Computed values

According to r2SCAN+rVV10, NdTe2 (P4/nmm) has a shear modulus of elasticity of 28.1 GPa, a Young's modulus of elasticity of 73.3 GPa, a Poisson's ratio σ of 0.30, a ρ of 7.22 g cm⁻³, a bulk modulus of 61.9 GPa and an A^U of 0.35.